{"formula": "Mg3PN", "sg": "Pnma", "xc": "r2SCAN", "formation energy [eV/atom]": -0.89}